Calculated properties

We ran hybrid DFT (HSE06) on ZrVPb (space group I4/mmm) and found that its computed band gap is 0.00 eV.